orthorhombic SbB$_2$NAs$_2$ (Imm2), at 3 gigapascals | r2SCAN+D3(BJ) | longest distance from B to its first shell of neighbours 2.034 Å | change in volume -3.406 %
Ba2SiOSe3 (P21/m) | DFT-HSE06 | mean distance from the O site to its first shell of neighbours 1.593 Å
Cu2HgTiS2Se2 (Fmm2) | DFT-PBEsol | volume 21.2 Å³ per atom
cubic HBr (hydrogen bromide) (Fm$\bar{3}$m), at 1.5 gigapascals | r2SCAN-L | reflectance at 589 nm 46.62 % | refractive index at 589 nm 4.120 | extinction coefficient at 589 nm 2.159 | refractive index at 193 nm 0.830 | extinction coefficient at 193 nm 0.078
triclinic C$_{14}$N$_2$H$_6$SeS (P1) | optB88-vdW | calculated band gap 1.48 eV
monoclinic Hf$_2$CoGe$_2$ (C2/m), at 15 gigapascals | DFT-PBEsol | volume 14.8 Å³ per atom
tetragonal TiMnIrNi (P4$_2$/mmc), with the lattice vectors of TiMnIrRu | DFT-HSE06 | net magnetic moment 1.50 μB per atom
monoclinic Ba$_2$Cu$_2$Te$_2$Se (C2/m) | DFT-HSE06 | volume 33.3 Å³ per atom
orthorhombic Mg$_4$RhAu (Cmmm) | DFT-r2SCAN | formation energy -0.42 eV per atom
triclinic Ag$_5$PdAl (P1) | MACE-MPA-0 (machine-learned potential) | volume 17.1 Å³ per atom
monoclinic B$_4$N$_2$PSb (Cm) | rev-vdW-DF2 | volume 11.4 Å³ per atom
tetragonal Sc$_4$AsS$_4$ (I4/m) | DFT-PBEsol | formation energy -1.82 eV per atom
cubic silver(I) phosphate, uniaxial [001] strain of -1.6% | DFT-r2SCAN | median energy of the optical transitions 8.305 eV | energy relative to the unstrained cell 0.762 meV/atom | uniaxial stress, positive in tension -1.018 GPa
tetragonal MgMnSe$_2$ (P$\bar{4}$m2), under biaxial strain of +2% in the (001) plane, other dimensions fixed | AM05 | hole mass (harmonic mean over directions) 0.423 m_e | largest spin moment on one atom 4.492 μB
SrPbZn2O2S2 (#156) | rev-vdW-DF2 | calculated smallest direct gap 2.242 eV
monoclinic SbIn$_3$S$_6$ (P2$_1$/m) | HSEsol | calculated band gap 2.22 eV
orthorhombic Ba$_2$ScNbO$_6$ (Amm2), biaxial ε$_∥$ = -1.5%, (010) plane | WC | mean electron effective mass 0.89 electron masses
MnNi5Zn6 (Immm) | DFT-r2SCAN | longitudinal speed of sound in a polycrystal 5.217 km/s | transverse speed of sound in a polycrystal 2.656 km/s | elastic Debye temperature 387.4 K
tetragonal K$_3$O$_4$F (I4/mmm) | DFT-PBEsol | density of states within about 0.2 eV of the Fermi level 1.210 states/eV per atom
triclinic AgAlGeS$_4$ (P1) | DFT-r2SCAN | median energy of the optical transitions 5.898 eV | energy relative to the I-4 order 96.06 meV/atom
chalcopyrite cadmium germanium diarsenide, biaxial ε$_∥$ = +1.5%, (110) plane | DFT-PBEsol | strain normal to the (110) plane -1.051 %
ScNiBi2 (P4/nmm), at 2 GPa | DFT-HSE06 | calculated band gap 0.00 eV
tetragonal Hf$_2$Ir$_2$Co$_2$InZn (P$\bar{4}$m2) | PET-OMat-S (machine-learned potential) | formation energy -0.48 eV per atom
cubic Kr (krypton) (Im$\bar{3}$m), at 3 gigapascals | r2SCAN+D3(BJ) | volume 34.2 Å³ per atom